## 1T-TiSeS in P3m1
hybrid DFT (HSE06) results
E_g (HSE06): 0.18 eV

## Ca2FeTaO6 in #146
hybrid DFT (HSE06) results
E_g (HSE06): 3.92 eV

## Y2Mn4O7 in #12
hybrid DFT (HSE06) results
E_g (HSE06): 3.54 eV

## CoThI6 in R3
hybrid DFT (HSE06) results
E_g (HSE06): 2.95 eV

## Zn3MnS4 in P3m1
hybrid DFT (HSE06) results
E_g (HSE06): 3.23 eV

## TiTaO4 in #109
hybrid DFT (HSE06) results
E_g (HSE06): 2.08 eV

## BaMnO2 in P21/c
hybrid DFT (HSE06) results
E_g (HSE06): 2.57 eV

## As2Te in #164
hybrid DFT (HSE06) results
E_g (HSE06): 0.00 eV

## FeCrF6 in #148
hybrid DFT (HSE06) results
E_g (HSE06): 3.89 eV

## Na2Ba2Ir2O9 in #164
hybrid DFT (HSE06) results
E_g (HSE06): 1.85 eV

## Fe3O4 in #74
hybrid DFT (HSE06) results
E_g (HSE06): 0.81 eV

## BaLaMn2O6 in #148
hybrid DFT (HSE06) results
E_g (HSE06): 1.55 eV

## Li2CoSiO4 in I-42m
hybrid DFT (HSE06) results
E_g (HSE06): 4.59 eV

## CsVBr3 in #194
hybrid DFT (HSE06) results
E_g (HSE06): 4.09 eV

## RbCr5Te6Se2 in #12
hybrid DFT (HSE06) results
E_g (HSE06): 0.24 eV

## SrFeGaO4 in P2/m
hybrid DFT (HSE06) results
E_g (HSE06): 2.42 eV

## CsMnF6 in #205
hybrid DFT (HSE06) results
E_g (HSE06): 2.29 eV

## Cs2Ag2F5 in #123
hybrid DFT (HSE06) results
E_g (HSE06): 0.00 eV

## Cs2VO3 in #63
hybrid DFT (HSE06) results
E_g (HSE06): 3.35 eV

## K2PdCr9S16 in P-1
hybrid DFT (HSE06) results
E_g (HSE06): 0.84 eV

## Mn2O3(OH) in #4
hybrid DFT (HSE06) results
E_g (HSE06): 0.17 eV

## FeRuO4 in P21/c
hybrid DFT (HSE06) results
E_g (HSE06): 1.34 eV

## CaCu2MnO6 in #12
hybrid DFT (HSE06) results
E_g (HSE06): 2.65 eV

## Na3Co2O6 in Fdd2
hybrid DFT (HSE06) results
E_g (HSE06): 1.80 eV